Sr2AuCu [P21/m] was studied in PBEsol, where its mean atomic volume equals 28 Å³/atom.
The (100) surface of In3P2As [Pmn21] (8.4 Å film) was studied in HSE06, where its calculated bandgap equals 1.8 eV.
Within r2SCAN+SOC, a neutral zinc vacancy defect (site 1 of 8) in Zn<sub>4</sub>S<sub>2</sub>SeTe [P3m1, no. 156] (48-site supercell, all Δμ = 0 relative to the elemental phases) (remark: doubtful: it includes the strain energy of another functional's geometry) is found to have a defect formation energy of 2.2 eV.
Ag substituting for Ir in Ca2RuIrSn4 [Amm2] (1 in 4) was studied in r2SCAN, where its electronic density of states near the Fermi level (within about 0.4 eV) equals 0.427 states/eV per atom.